Computed values

Task: estimate the DFT (PBE) result for ZnCdTe2 (space group R3m) (+1.5% biaxial strain in the (0001) plane).
Answer: volume 33.5 Å^3/atom